Q: What does transition-state theory on PBE0-D3(BJ) give for the gas-phase reaction Ru(acac)3 + HF → RuF(acac)2 + Hacac (acac: acetylacetonato) (remark: not checked against measurements; the saddle lies below the separated products; the barrier from the reactants' complex may be much higher)?
A: The log10 of the rate per molecule in s⁻¹ at a co-reactant partial pressure of 100 Pa and 200 °C is -6.0, the log10 of the rate per molecule in s⁻¹ at a co-reactant partial pressure of 100 Pa and 300 °C is -4.5 and the log10 of the rate per molecule in s⁻¹ at a co-reactant partial pressure of 100 Pa and 400 °C is -3.4.